When Na2SrCdSb2 [P-4m2, #115] is calculated with AK13, the calculated minimum direct band gap is 1.639 eV.
When MgIn2Se4 [I-4] is calculated with PBEsol0, the volume is 27.7 A^3/atom.
When Cr3Mo3Si2 [R-3, #148] (at a pressure of 5 GPa) is calculated with BLYP, the volume is 13.4 A^3/atom.
We ran HSE03 on KV2S2O [P4/mmm] and found that its largest atomic spin magnetic moment is 1.743 Bohr magnetons.
When Sr2ZrPt3Sb4 [P-4m2, #115] ((001)-plane biaxial strain: +2.4%) is calculated with HSE, the average DOS within approximately ±0.2 eV of the Fermi level is 0.339 states/eV per atom.
We ran HSE on PtPdGe2 [Pmn21] (+0.75% biaxial strain in the (001) plane) and found that its calculated band-gap energy is 0.00 eV.
We ran r²SCAN on RbLiMoO4 [P31c] (+0.5% biaxial strain in the (0001) plane) and found that its volume is 18.1 A^3/atom.
We ran PBEsol+D3 on CdZnGeSe4 [I-4] and found that its effective mass of electrons is 0.12 m₀.